First-principles data

DFT (r2SCAN) gives BaCa₂Si₆ (Immm) a volume-normalised absorption cross-section of a small spherical particle in water over 400–700 nm of 13 μm²/μm³ and a volume-normalised absorption cross-section of a small spherical particle in water over 700–1350 nm of 6.9 μm²/μm³.
DFT (r2SCAN) gives SrMnSi (P4/nmm) an incompressibility of 47 GPa.